At the HSE12s level, Fe3PbSn2 (P6/mmm) (remark: not the ground state; doubtful) shows a lowest optical phonon frequency at Γ (imaginary shown as negative) of 42.79 1/cm.

At the DFT-HSE06 level, KCl2 (I4/mmm) shows a calculated electronic band gap of 4.41 eV.

At the optB88-vdW level, Pd8CuAu (Cmmm) shows an electronic density of states near the Fermi level (within about 0.4 eV) of 1.409 states/eV per atom.

According to PET-OMAD-S (machine-learned potential), Sr4Zn (I4/m) has an arithmetic mean of the Voigt and Reuss shear moduli of 5.53 GPa, a Hill Young's modulus EH of 14.66 GPa, a C11 of 20.35 GPa, a C12 of 14.04 GPa, a C13 of 6.50 GPa and a C33 of 32.41 GPa.